TaCuZn2, (110) film, about 8 Å thick by WC → N(E) within ~0.2 eV of E_F 0.447 states/eV per atom
monoclinic Pb₄Sn₄Se₂Te₃S₃ (C2/m) by PET-OMAD-S (machine-learned potential) → bulk modulus B 48 GPa